Computed values

With DFT-r2SCAN, we obtain for a substitutional Ir impurity at the Sn site (Ir$_{Sn}$) in LiNbO3-type SnZnO$_{3}$ in R3c (1 in 8) a net spin moment of the cell of 1 μB and a largest spin moment on one atom of 0.574 μB.
With DFT-PBEsol, we obtain for a substitutional P impurity at the Ge site (P$_{Ge}$) (site 5 of 6) in monoclinic Ge$_{6}$C in C2/m (1 in 24) a density of states within about 0.4 eV of the Fermi level of 0.111 states/eV per atom.
Calculations on MoPt2Si3 in Pmc21 with DFT (LDA) (remark: doubtful: it includes the strain energy of another functional's geometry) yield an energy of formation of -0.69 eV/atom.
Calculations on tetragonal Co$_{2}$HfSc in P4/mmm with DFT-r2SCAN yield a density of states within about 0.4 eV of the Fermi level of 0.371 states/eV per atom, a spin polarisation near the Fermi level of 55.28 % and a largest spin moment on one atom of 1.195 μB.
With HLE17, we obtain for the (110) face of orthorhombic Al$_{2}$NP in Pmc2$_{1}$ (6.0 Å film) an electron affinity of 3.89 eV.
Calculations on tetragonal NbTaSc$_{2}$Ge$_{2}$ in P$\bar{4}$m2 with vdW-DF-C09 yield a density of states within about 0.2 eV of the Fermi level of 0.975 states/eV per atom.
With PET-OMat-S (machine-learned potential), we obtain for lacunar spinel V$_{4}$GeSe$_{8}$ in F$\bar{4}$3m (remark: without LO-TO splitting) a top optical phonon of 322 cm-1.
With HSE12s, we obtain for a neutral La-on-Y antisite in LaY2Ga6 in P-31m (27-atom cell) a density of states within about 0.4 eV of the Fermi level of 0.371 states/eV per atom.
Calculations on neutral antisite Co on the Fe sublattice (Co$_{Fe}$) in tetragonal CoFe$_{2}$ in I4/mmm (27-atom cell, Co-rich) with DFT-PBEsol yield a defect formation energy of 0.10 eV.
Calculations on a substitutional Ga impurity at the Zn site (Ga$_{Zn}$) in tetragonal ZnFeLa$_{2}$C in P4/mmm (1 in 6) with vdW-DF2 yield a density of states within about 0.4 eV of the Fermi level of 0.721 states/eV per atom, a net spin moment of the cell of 0.010 μB and a largest spin moment on one atom of 0.007 μB.
Calculations on a sheet of Nb$_{3}$Br$_{8}$ with DFT-r2SCAN (remark: doubtful) yield a work function of 4.52 eV.
With DFT-r2SCAN, we obtain for a neutral Se monovacancy (V$_{Se}$) (site 1 of 2) in monoclinic Zn$_{5}$Cd$_{5}$S$_{8}$Se$_{2}$ in Cm (40-atom cell, from the pure elements) a defect formation energy of 3.01 eV.
Calculations on the (001) surface of AuAgIn in P4/nmm (8.7 Å film) with DFT-HSE06 (remark: doubtful) yield a work function of 4.52 eV.
Calculations on a substitutional Ga impurity at the Sb site (Ga$_{Sb}$) in orthorhombic Au$_{3}$Sb$_{2}$ in Ibam (1 in 12) with DFT-r2SCAN yield a lattice constant a of 6.511 Å, a lattice constant b of 11.37 Å, a lattice constant c of 6.020 Å, a mean distance from the doped site to its 7 nearest neighbours of 2.730 Å and a change in volume per atom of -1.088 %.
With DFT-HSE06, we obtain for neutral antisite P on the Sb sublattice (P$_{Sb}$) (site 4 of 7) in monoclinic Ga$_{4}$In$_{4}$PSb$_{7}$ in Pm (32-atom cell) a theoretical widest gap near the Fermi level of 0.307 eV and a theoretical gap between filled and empty levels of 0.307 eV.
Calculations on the (100) face of orthorhombic Pd$_{3}$Se in Cmcm (11.5 Å film) with TM (remark: doubtful: it includes the strain energy of another functional's geometry) yield a surface energy of 1.68 J/m2.